| compound | space group | system | theory | remark | mean Fermi velocity [10⁵ m/s] |
|---|---|---|---|---|---|
| ScRhAu2 | P4/mmm | - | mBEEF | doubtful | 4.874 |
| tetragonal CaY2Ru intermetallic | P4/mmm, tetragonal | - | rMS-RPBEl | doubtful | 2.890 |
| tetragonal BaTeSe2 | P4mm, tetragonal | +2% equibiaxial strain in (001) | HSE03 | - | 4.308 |
| tetragonal InGa intermetallic | P4/mmm, tetragonal | same cell size and shape as InSn | HSE06 | doubtful | 14.87 |